Calculated properties

Formula; Case; Method; Remark; Result
(221) twin interface in NiSi (MnP type); -; DFT-r2SCAN; "not checked against measurements; a lower structure may exist; the cut leaves faces that lie above the crystal's plain ones"; work of separation 2.89 J/m²
face-centred cubic Rh(111) / H / face-centred cubic Rh(111) stack with H at 7.1 × 10¹⁴ cm⁻²; listed from the bottom up, close-packed rows parallel, the two leads aligned; DFT-PBEsol; "the same calculation in r2SCAN missed its lab check; an idealized interface"; minimum work of separation 3.98 J/m²
the (311) twin boundary in rutile TiO2; -; DFT-PBEsol; "not checked against measurements; may depend on the cell's size; the cut leaves faces that lie above the crystal's plain ones"; work of separation 1.72 J/m²
Σ65 (970)[001] symmetric tilt grain boundary in bcc Mo; -; DFT-r2SCAN; not checked against measurements; work of separation 4.84 J/m²
the (31-43) twin boundary in hcp Ti; -; DFT-r2SCAN; "not checked against measurements; r2SCAN puts another bulk phase lower; may depend on the cell's size; the boundary is a wide layer"; work of separation 3.48 J/m²
the (22-43)[1-100] symmetric tilt grain boundary in hcp Ru; -; DFT-PBEsol; "not checked against measurements; the work of separation may be too high; may not be converged"; work of separation 5.28 J/m²
Σ9 (114)[1-10] symmetric tilt grain boundary in bcc Nb; -; RPBE; "not checked against measurements; a lower structure may exist"; work of separation 3.29 J/m²
CsCl-type RhAl(110) with 3.2 O/nm² at its interface with another CsCl-type RhAl(110); listed from the bottom up, close-packed rows parallel; RPBE; "the same calculation in r2SCAN missed its lab check; an idealized interface; the parted faces rebuild"; minimum work of separation 2.48 J/m²
CsCl-type NiAl(110) with 12.1 F/nm² at its interface with another CsCl-type NiAl(110); listed from the bottom up, close-packed rows parallel; DFT-r2SCAN; "this method missed its lab check; an idealized interface; the parted faces rebuild; it has moments that may be an artifact; a lower structure may exist"; minimum work of separation 1.17 J/m²
Σ7 (321)[-111] symmetric tilt grain boundary in fcc Al; -; RPBE; not checked against measurements; work of separation 1.30 J/m²
symmetric Σ = 11 [1-10] tilt boundary on the (332) plane of b.c.c. Ta; -; DFT-r2SCAN; not checked against measurements; work of separation 4.55 J/m²
the Σ3 (11-1)/(-1-15)[1-10] asymmetric tilt grain boundary in diamond-cubic C; -; DFT-HSE06; "not checked against measurements; a lower structure may exist; the boundary was relaxed in a higher electronic state"; work of separation 7.90 J/m²
Σ43 (761)[-111] symmetric tilt grain boundary in bcc W; -; DFT-r2SCAN; not checked against measurements; work of separation 5.21 J/m²
bcc Mo(110) / 7.1 C atoms per nm² / bcc W(110) junction; listed from the bottom up, strained by up to 0.3%, close-packed rows parallel; DFT-PBEsol; "the same calculation in r2SCAN missed its lab check; an idealized interface; a lower structure may exist"; minimum work of separation 5.53 J/m²
the Σ19 (331)[1-10] symmetric tilt grain boundary in L12 Al3Sc; -; DFT-PBEsol; not checked against measurements; work of separation 2.13 J/m²
asymmetric Σ9 [1-10] tilt boundary in face-centred cubic copper with boundary plane (5 5 11) in one grain and (1 1 13) in the other; -; DFT-r2SCAN; "not checked against measurements; may depend on the cell's size"; work of separation 3.00 J/m²
(115)[1-10] symmetrical tilt grain boundary in C11b MoSi2; -; DFT-r2SCAN; not checked against measurements; work of separation 3.26 J/m²
Σ17(223)[1-10] symmetric tilt grain boundary of fcc iridium; -; RPBE; not checked against measurements; work of separation 3.45 J/m²
the Σ59 (553)[1-10] symmetric tilt grain boundary in fluorite NiSi2; -; RPBE; not checked against measurements; work of separation 1.10 J/m²
(212) twin boundary in rutile SnO2; -; DFT-PBEsol; not checked against measurements; work of separation 2.32 J/m²
(40-43) twin grain boundary in WC-structured WC; -; RPBE; not checked against measurements; work of separation 3.70 J/m²
the (401) twin boundary in β-Ga2O3; -; DFT-PBEsol; not checked against measurements; work of separation 1.38 J/m²
the Σ7 (111) twist grain boundary in rock-salt MgO; -; DFT-HSE06; not checked against measurements; work of separation 3.88 J/m²
Σ51 (551)[1-10] symmetric tilt grain boundary in CsCl-type RuAl; -; DFT-r2SCAN; "not checked against measurements; the work of separation may be too high; may not be converged; may depend on the cell's size"; work of separation 3.59 J/m²